First-principles data

| Compound | Space group | System | Functional | Remark | Result |
|---|---|---|---|---|---|
| Ca2GeAl | Cmcm, No. 63 | - | DFT-LDA | - | DOS near E_F (about ±0.2 eV) 0.504 states/eV per atom |
| SrLiSi | P63/mmc | - | r²SCAN+SOC | - | E_form -0.26 eV/atom |
| BaCa2Br6 | P-31m, No. 162 | - | hybrid DFT (HSE06) | - | calculated band gap 5.94 eV |
| NbRu3Al2 | Cmmm, No. 65 | - | DFT (PBEsol) | - | lowest zone-center optical phonon frequency (negative if imaginary) 124.9 1/cm; total EPC strength λ 0.177; electron mean free path (EMFP) at 300 K 18.32 nm |
| PtCo3Si4 | R3 | - | PET-OMAD-S (machine-learned potential) | - | volume per atom 11.4 Å³/atom |
| ScGeIO6 | P312, No. 149 | - | DFT (r2SCAN) | - | average electron effective mass 0.73 m_e |
| HfMoPt4 | Pmmm, No. 47 | - | PET-MAD-S 1.6 (machine-learned potential) | - | Hill shear modulus 100.5 GPa; VRH-averaged elastic modulus E 261.2 GPa; polycrystalline Poisson's ratio ν (Hill average) 0.299; polycrystalline longitudinal sound velocity 4.376 km/s; polycrystalline transverse sound velocity 2.344 km/s; Θ_D (elastic) 309.6 K |
| HfZrTiS6 | P3m1, No. 156 | +1.5% [11-20] uniaxial strain | rVV10 | doubtful: the cells may differ in a second way, such as a distortion that only some of them made, so their differences needn't come from the stated change | mean nearest-neighbor separation 2.514 Å; shortest center-to-vertex distance in the Ti coordination polyhedron 2.405 Å; largest Ti–ligand distance in the first coordination shell 2.565 Å |
| CaAgZnSi2 | I-4m2 | +3% biaxial strain in the (001) plane, other dimensions held | HSEsol | - | lowest zone-center optical phonon frequency (negative if imaginary) 79.80 1/cm |
| double perovskite Ba2LuNbO6 | - | - | DFT (PBEsol) | - | volume per atom 14.5 Å³/atom |
| MgZn3Zr4Rh4 | I4mm | - | HSE12s | - | calculated band gap 0.00 eV |
| MoNiAl | P-6m2, No. 187 | - | LDA (VWN) | doubtful | net magnetic moment μ 0.00 μB/atom |
| epsilon-Au3In | - | 6 GPa | DFT (r2SCAN) | - | DOS near E_F (about ±0.2 eV) 0.282 states/eV per atom |
| Cd5S2Te3 | I-4m2, No. 119 | - | LAK | - | volume per atom 32.7 Å³/atom |
| Al3GaSb2Bi2 | Fmm2, No. 42 | -3% [010] uniaxial strain | DFT (r2SCAN) | without LO-TO splitting | highest Γ-point phonon frequency 327 1/cm |
| CoCuIn3 | P3m1 | +3% biaxial strain in the (11-20) plane | DFT (PBEsol) | - | electron-phonon resistivity at 300 K 12.8 μΩ·cm |
| D019 Mn3Ge | - | +1.2% equibiaxial strain in (11-20) | DFT (r2SCAN) | - | volume per atom 14.4 Å³/atom |
| Y2Ir2Cu | Immm, No. 71 | - | HLE17 | - | DOS near E_F (about ±0.2 eV) 0.484 states/eV per atom |
| In5PAs4 | I-4m2, No. 119 | - | DFT (PBEsol) | - | lowest zone-center optical phonon frequency (negative if imaginary) 42.56 1/cm |
| MgRuAl | Pmmm, No. 47 | - | DFT-LDA | - | DOS near E_F (about ±0.2 eV) 0.608 states/eV per atom; average electron speed at the Fermi level 4.343 10⁵ m/s; maximum spin magnetic moment on a single atom 0.037 μ_B |
| ScIn2AlN4 | R3m, No. 160 | +1% equibiaxial strain in (0001) | DFT (PBEsol) | - | strain along the (0001) plane normal -0.481 % |
| Hf3Si | I4/mmm, No. 139 | - | DFT (PBEsol) | - | calculated band gap 0.00 eV |
| TiNbMoCu5 | P4/mmm, No. 123 | - | DFT-LDA | doubtful: it includes the strain energy of another functional's geometry | E_form 0.06 eV/atom |
| Zr2Pt2GeC | R3m, No. 160 | - | hybrid DFT (HSE06) | - | calculated band gap 0.75 eV |
| BaAuAl6 | P4/mmm, No. 123 | - | PET-OMAD-S (machine-learned potential) | - | bulk elastic modulus 66 GPa |
| NbAuB | P-62m, No. 189 | - | DFT (PBEsol) | - | bulk elastic modulus 241 GPa |
| TaCo3Zn2 | P4/mmm | - | DFT (r2SCAN) | doubtful; without LO-TO splitting | highest Γ-point phonon frequency 229 1/cm |
| Ca2Pd3Au | R-3m, No. 166 | - | r²SCAN+rVV10 | - | DOS near E_F (about ±0.2 eV) 0.405 states/eV per atom |
| Rh2Cu | I4/mmm | on the lattice of Au2Cu | hybrid DFT (HSE06) | - | calculated band gap 0.00 eV |
| Sc2CrAuC | P4/mmm, No. 123 | 4 GPa | DFT-LDA | - | net magnetic moment μ 0.31 μB/atom |
| Ag2TlInI4 | P2/m, No. 10 | - | DFT (r2SCAN) | - | volume per atom 34.9 Å³/atom |
| NiCuC4N4 | Cmcm, No. 63 | - | CAM-B3LYP | - | net magnetic moment μ 0.10 μB/atom |